DFT-PBE gives Ta3NbO10 (Amm2) (-1.2% biaxial strain in the (001) plane) (remark: doubtful) a hole effective mass m_h* harmonically averaged over directions of 5.855 m0.